{"formula": "hexagonal MgSi5", "sg": "P-6m2", "xc": "r2SCAN+rVV10", "density of states within about 0.2 eV of the Fermi level [states/eV per atom]": 0.368}
{"formula": "monoclinic C2N2NiSSe", "sg": "Cm", "xc": "HSE06", "largest spin moment on one atom [μB]": 1.581}